DFT results

Within GGA-PBE, Fe$_3$LaSi$_2$ in P6/mmm, No. 191 (-1.2% (0001) biaxial strain) is found to have a magnetization M of 0.0 μB per atom.
Within GGA-PBEsol, bcc elemental iron (uniaxially strained by +0.75% along [110]) is found to have a magnetization M of 2.1 μB per atom. In experiments on unstrained Fe (Im-3m), the saturation moment per atom is 2.22 μB (from saturation magnetisation).